VMnFe4Si2 (R-3m)
functional: r2SCAN
V/N: 10.8 Å³/atom

lizardite-1T (Mg₃Si₂O₅(OH)₄)
functional: r2SCAN+rVV10
calculated Eg: 4.98 eV

Zr₅C₃N₂ (No. 166), boron at an interstitial site (Bᵢ)
functional: r2SCAN
B binding energy (one added atom): -3.06 eV
change in cell volume induced by one extra boron atom: 6.4 Å3
change in total cell magnetisation on addition of one boron atom: 0.00 μB

In₂Ga₄O₉ (No. 12)
functional: a fit to the RPA's screening (on r2SCAN's bands)
screening parameter: 1.41 Å⁻¹